At the hybrid DFT (HSE06) level, a (0 0 1)-oriented zinc hexafluoroantimonate surface in P-1 (top layer F, then F, F and Sb, from the bulk band edges) shows a conduction band minimum below the vacuum level of 5.8 eV.

According to DFT (r2SCAN), a (1 0 5)-oriented Gd2Au5Al10Si2 surface in I4/mmm (top layer Gd, then Al) has a specific surface energy of 1.2 J/m2.

At the r²SCAN with HSE06 band edges level, H in an interstitial position in calcium magnesium silicide in Pnma (optimal growth conditions for forming the defect) (remark: further charges may be stable) shows a formation energy in the +1 charge state with the Fermi level at the valence band maximum of 0.95 eV and a formation energy in the -1 charge state with the Fermi level at the valence band maximum of 0.97 eV.

According to hybrid DFT (HSE06), the (001) surface of InAl7N8 in Cm (ending in InAlN2 over Al2N2, from the bulk band edges) has a conduction band minimum below the vacuum level of 1.4 eV.

According to DFT (r2SCAN), brookite TiO2 in Pbca has a calculated E_g (direct) of 2.74 eV. As measured, it has a band gap of 3.2 eV (brookite, approximate).

At the r²SCAN+rVV10 level, a self-trapped hole polaron in CdZnTe2 in Cm (remark: no self-trapped carrier was found) shows a self-trapping energy E_ST of 0.00 eV.

At the r²SCAN+rVV10 level, a (1 1 0)-oriented Rb2LiDyBr6 surface in Fm-3m (top layer half a plane of Br, then Rb2LiDyBr2, from the bulk band edges) (remark: 4f levels left out) shows a conduction band minimum below the vacuum level of 2.6 eV.

According to DFT (r2SCAN), a (10-10)-oriented CrRhAs surface in P-62m (top layer Rh, then As, Cr, Cr, As, Rh and CrRhAs and, on the other side, top layer CrRhAs, then Rh) has a γ_avg of 1.64 J/m2 and a mean tensile surface stress τ (in-plane average) of 2.0 N/m.

According to DFT (r2SCAN), a (1 0 1)-oriented ThNi2B2C surface in I4/mmm (top layer half a plane of Th, then Ni) has a displacement of surface thorium atoms away from the middle of the slab of -0.26 Å.

At the r²SCAN with HSE06 band edges level, a F atom occupying a Se lattice site in defect chalcopyrite HgAl2Se4 (optimal growth conditions for forming the defect) shows a formation energy in the +1 charge state with the Fermi level at the valence band maximum of -0.20 eV and a formation energy in the -1 charge state with the Fermi level at the valence band maximum of 3.45 eV.

According to r²SCAN+rVV10 with HSE06 band edges, As vacancy in As2SO6 in P21212 (remark: further charges may be stable) has a number of singly occupied orbitals in the +1 charge state of 0.00, a number of singly occupied orbitals in the 0 charge state of 1, a number of singly occupied orbitals in the -1 charge state of 0.00, a number of singly occupied orbitals in the -2 charge state of 1 and a number of singly occupied orbitals in the -3 charge state of 0.00.

At the DFT (r2SCAN) level, a (0 0 1)-oriented VRhAs surface in Pnma (top layer V, then As) shows a work function of 4.1 eV.

According to DFT (r2SCAN), a (0 1 0)-oriented Ca4Ni4Ge3 surface in Cmcm (top layer 2 Ca, then half a plane of Ca, Ge and 2 Ni) has a specific surface energy of 0.9 J/m2.

According to r²SCAN+rVV10, a disordered solid solution of Mg0.514Hg0.486Te in F-43m has a mixing enthalpy of 11.7 meV/atom, an Ω (regular solution model) of 0.094 eV per shared site, a calculated density of 5.80 g cm⁻³ and a relative volume deviation from Vegard's law of -0.1 %.

According to DFT (r2SCAN), the (021) surface of Hf3Fe2Si3 in Cmcm (ending in HfFe over Si) has a specific surface energy of 2.2 J/m2.

According to hybrid DFT (HSE06), a Li-on-Hf antisite defect in lithium hafnate in C2/c has an ε(2−/3−) − E_v of 1.44 eV and an E_c − ε(2−/3−) of 4.58 eV.

At the r²SCAN with HSE06 band edges level, a Sb atom occupying a Te lattice site in Ag6W3O8(TeO3)4 in C2/c (on the 8f position with (x, y, z) = (0.23, 0.37, 0.65)) (remark: further charges may be stable) shows an ε(0/−) − E_v of 0.92 eV and an E_c − ε(0/−) of 2.97 eV.

At the RPA+ on HSE06's orbitals level, In_i migration in polar orthorhombic hafnium oxide (+3 charge state) (remark: r2SCAN's barrier changed by +0.53 eV from the smaller supercell to the larger, so it may not be converged in the cell's size; r2SCAN's value in the smaller cell, where this and the later corrections are taken, differs from the larger cell's by 0.53 eV; this method missed its lab check) shows an E_mig for diffusion along [0 0 1] of 2.26 eV.

According to DFT (r2SCAN), a (0001)-oriented Nb3VSn2C2 surface in P3m1 (top layer Sn, then Nb, C, Nb, Sn and Nb) has a work function of 5.0 eV.

At the r²SCAN with HSE06 band edges level, V on Ti's site in TiAs2O7 in C2/c (in the growth that favours it most) shows a formation energy in the +1 charge state with the Fermi level at the valence band maximum of -1.92 eV, a formation energy in the 0 charge state with the Fermi level at the valence band maximum of 0.33 eV, a formation energy in the -1 charge state with the Fermi level at the valence band maximum of 3.63 eV, a formation energy in the -2 charge state with the Fermi level at the valence band maximum of 8.28 eV and a formation energy in the -3 charge state with the Fermi level at the valence band maximum of 12.58 eV.

At the DFT (r2SCAN) level, ZnGaON in Pca21 shows a ΔE_f of -1.1 eV per atom.

At the r²SCAN with HSE06 band edges level, S vacancy in AgAlSeS in Cc shows an ε(2+/0) − E_v of 0.79 eV, an E_c − ε(2+/0) of 1.89 eV, an ε(0/−) − E_v of 2.32 eV and an E_c − ε(0/−) of 0.36 eV.

According to r²SCAN with HSE06 band edges, a Mo atom occupying a Ta lattice site in hexagonal perovskite Ba5Ta4O15 (2c site (0, 0, 0.31)) has a ZPL energy for hole capture by the 0 charge state of 3.54 eV, a Franck–Condon shift for hole capture at charge 0 of 0.95 eV, an average phonon energy for hole capture in charge state 0 of 80 meV, a lower bound on the Huang–Rhys factor S for hole capture in charge state 0 of 11.8, a classical barrier height E_b for nonradiative h⁺ capture at q = 0 of 1.78 eV and a vertical emission energy for radiative hole capture by the 0 state of 2.60 eV.

According to hybrid DFT (HSE06), a (11-20)-oriented CdGaSbS surface in R3m (top layer CdGaSbS, then CdGaSbS, from the bulk band edges) has a VBM depth below vacuum of 5.0 eV.